Simulation summary

CdZnAg4Cu6 (space group No. 38)
functional: r²SCAN
remark: doubtful: the cell and its end members may not have kept one structure
excess enthalpy over a mechanical mixture of Cmmm Cu3Ag2Zn and Cmmm Cu3Ag2Cd: 6.639 meV per atom